Q: What does r2SCAN, for the best-conducting or the mean polarisation give for Ac3Os (R-3c) (wavelength: 633, thickness: 10) (remark: above a zero of ε1 at 0.83 eV that is too damped to count)?
A: The lowest plasmon energy for the most conductive or the average polarisation is 10.71 eV.

Q: What does r2SCAN+U give for Ca8Cr3IrV4O24 (P-1) (remark: the magnetic order is undecided)?
A: The net magnetization is 0.08 T and the min(E_non-FM) − EFM is -22.3 meV per magnetic atom.

Task: estimate the Meep, on r2SCAN+U with the gap of HSE06 result for delafossite CuCoO2 (R-3m) (gap: HSE06).
Answer: mask's best-focus shift between two pitches 6.6 nm and dense L/S contrast of the mask 96.7 %

Q: What does r2SCAN give for Mn2TiGe (Fm-3m)?
A: The largest site-resolved magnetic moment is 3.16 μ_B, the net magnetization is 1.00 T and the absolute spin polarisation at the Fermi level is 15 %.

Q: What does r2SCAN+rVV10 give for chalcopyrite MgGeSb2?
A: The average volume per atom is 31.0 Å3/atom.

Q: What does PBEsol give for Ba2Re2O9 (P212121)?
A: The formation energy per atom is -2.24 eV atom⁻¹.

Q: What does r2SCAN+U give for Na2VHO2 (C2/m)?
A: The magnetic moment is 0.00 Bohr magnetons per atom.

Task: estimate the r2SCAN result for the (02-21) face of Ta6Zn7 (R-3m).
Answer: γ_surf 2.43 J m⁻²

Q: What does r2SCAN0 give for cubic perovskite SrSiO3?
A: The static dielectric constant ε0 is 18.4.
In the lab, SrSiO3 (C2/c) shows a static permittivity of 7 (approximate value).

Task: estimate the r2SCAN result for HfNi3 (Pm-3m).
Answer: K0 198 GPa

Q: What does r2SCAN give for the (311) surface of Nb12Ge3Sb (Fm-3)?
A: The γ_surf is 2.04 J m⁻².

Q: What does r2SCAN give for the (001) face of LaV3O9 (P21/m)?
A: The IP is 7.79 eV.